| crystal | space group | system | method | atomic volume [Å³/atom] |
|---|---|---|---|---|
| F3 Mg1 N3 Pt3 | Pm | ε_biax = -3% in the (001) plane | LDA | 12.2 |